| Compound | Space group | Case | Theory | Remark | Result |
|---|---|---|---|---|---|
| cobalt | Fm-3m | S bound to a monovacancy, FM order, 12 Co around S, vacancy creation included, S from H₂S decomposition with H₂ evolution | r2SCAN on rescaled RPBE geometries | not checked against measurements; this functional tends to overestimate metals' moments | solution energy E_sol excluding zero-point energy 1.39 eV |
| an extra Ga atom in amorphous TiB2 | - | relaxed from the largest voids, mean over sites | PBEsol on r2SCAN geometries | not checked against measurements; a learned potential made the glass; the glass settled further at some sites; an estimate, as the glass settled further at some sites | solution energy with bulk gallium as the reference state 0.47 eV |
| Ni atom inserted into amorphous SrTiO₃ | - | net charge 0, mean of per-cell minimum-energy sites | r2SCAN+rVV10 on r2SCAN geometries | not checked against measurements; a learned potential made the glass | solution energy with bulk nickel as the reference state 1.52 eV; solution energy with a gas-phase Ni atom as reference -3.33 eV |
| an extra Co atom in amorphous La2Hf2O7 | - | charge +3, Fermi level at mid-gap, mean over cells' lowest sites | PBEsol on r2SCAN geometries | not checked against measurements; a learned potential made the glass; the glass settled further in some cells | solution energy with bulk cobalt as the reference state 2.38 eV; solution energy with a gas-phase Co atom as reference -3.44 eV |
| TiSi2 | Cmcm | W on Ti's site, rich limits set by the pure elements or spontaneous vacancies, ignoring other compounds | optB86b-vdW on r2SCAN geometries | not checked against measurements | dissolution energy of W from bulk W (Ti-rich) 1.85 eV; dissolution energy of W from bulk W (Si-rich) 0.16 eV |
| Zn atom inserted into amorphous Na₂Si₂O₅ | - | net charge 0, mean of per-cell minimum-energy sites | PBEsol on r2SCAN geometries | not checked against measurements; a learned potential made the glass | solution energy with bulk zinc as the reference state 1.55 eV; solution energy with a gas-phase Zn atom as reference -0.03 eV |
| vanadium nitride | P-6m2 | Pt-on-N substitution | RPBE on r2SCAN geometries | not checked against measurements; may not be converged with the cell's size | dissolution energy of Pt with bulk Pt and N₂ as reference states 8.84 eV |
| Ni2Al3 | P-3m1 | Cd on Al's site, the lowest of the inequivalent sites, rich limits set by the pure elements or spontaneous vacancies, ignoring other compounds | PBEsol on r2SCAN geometries | not checked against measurements | dissolution energy of Cd from bulk Cd (Ni-rich) 0.34 eV; dissolution energy of Cd from bulk Cd (Al-rich) 1.37 eV |
| Ir atom inserted into amorphous Hf₂Si₂O₅N₂ | - | net charge 0, mean of per-cell minimum-energy sites | DD-PBE0 on r2SCAN geometries | not checked against measurements; a learned potential made the glass | solution energy with a gas-phase Ir atom as reference -3.71 eV |
| an extra Ag atom in silicon-rich hydrogenated amorphous silicon nitride (SiN:H) with 13% H | - | charge +2, Fermi level at mid-gap, mean over cells' lowest sites | r2SCAN | not checked against measurements; the glass is a bond-switching model; charge or spin leaves the guest in some cells | solution energy with bulk silver as the reference state 3.55 eV; solution energy with a gas-phase Ag atom as reference 0.67 eV |
| Ni2Si | Pnma | Cl trapped at a vacancy of Si, Cl next to 9 Ni, including the vacancy's formation, Cl taken from Cl2 gas, removed Si referred to the pure element | r2SCAN+rVV10 on rescaled r2SCAN geometries | not checked against measurements | solution energy E_sol excluding zero-point energy 3.64 eV; E_sol incl. r2SCAN ZPE 3.66 eV |
| RhAl | Pm-3m | Sc on Al's site | r2SCAN | not checked against measurements | dissolution energy of Sc with elemental bulk Sc and Al as reference states 0.10 eV |